Computed values

Compound & Symmetry & Functional & C44 [GPa] \\
\hline
Sn₆SbAs₃ & R3̄m, #166 & PET-OMat-S (machine-learned potential) & 5.89 \\